| formula | system | method | remark | ⁷¹Ga QCC (C_Q) [MHz] | electric field gradient asymmetry parameter |
|---|---|---|---|---|---|
| melt-quenched amorphous InGaZnO4 (quench rate 3 K/ps) | Ga atom (with a share of the trapped electrons; neighbours O at 1.84, 1.90 and 1.99 Å; nearest metal In at 2.53 Å; 2.38 Å from the defect) at interstitial H (charge -1; as a hydroxyl; nearest metals Ga at 2.4 Å, Ga at 2.4 Å, Zn at 2.5 Å, In at 3.1 Å and In at 3.2 Å) | HSE06 on r²SCAN geometries | such values missed their lab check; a learned potential made the glass; metals trap two of the electrons, and in HSE06 such forms are almost never as stable as charge +1; includes a lasting rearrangement of the glass | -29.2 | 0.67 |